DFT results

monoclinic HfO2 (-111) surface after fluorination (18.3 × 10¹⁴ F atoms/cm²), Sn atom (bonded to 4 N) of intact adsorbed Sn(NMe2)4, surface concentration Γ = 0.76 nm⁻² by r2SCAN ΔSCF on r2SCAN+rVV10 geometries (remark: not checked against measurements; the surface is metastable, as it has a lower form; a bond of the surface opens) → core-level shift ΔEB of Sn 3d5/2 referenced to Sn bonded to 4 N in isolated TDMASn molecules 2.66 eV, initial-state part of the Sn 3d5/2 shift (relative to Sn bonded to 4 N in gaseous Sn(NMe2)4) 3.55 eV, final-state (screening) part of the Sn 3d5/2 shift (relative to Sn bonded to 4 N in gaseous Sn(NMe2)4) -0.89 eV
amorphous SiO2 surface with OH at an areal density of 4.1 nm⁻², Sn atom (in Cl2Sn; bonded to 2 Cl, and to 2 O of the surface) of the adsorbed product of the step O-H* + O-SnCl3* → (O)2SnCl2* + HCl (earlier: SnCl4 binds at O-H and loses Cl as HCl), surface concentration Γ = 0.69 nm⁻² by HSE06 ΔSCF on r2SCAN+rVV10 geometries (remark: not checked against measurements; one small patch, and a learned potential made the glass; the surface is metastable, as it has a lower form; the product may have lower forms) → Sn 3d5/2 core-level shift with respect to Sn bound to 4 Cl atoms in gaseous SnCl4 -0.87 eV
hydroxylated rutile SnO2(110) with terminal OH groups at 4.7 per nm² and bridging OH groups at 4.7 per nm², Sn atom (in C4H12N2Sn; bonded to 2 N, and to 2 O of the surface) of the adsorbed product of the step O-H* + O-Sn(NMe2)3* → (O)2Sn(NMe2)2* + HNMe2 (earlier: Sn(NMe2)4 binds at O-H and loses NMe2 as HNMe2), surface concentration Γ = 0.78 nm⁻² by PBEsol ΔSCF on r2SCAN+rVV10 geometries (remark: not checked against measurements; the product may have lower forms) → core-level shift ΔEB of Sn 3d5/2 referenced to Sn bonded to 4 N in isolated TDMASn molecules 0.65 eV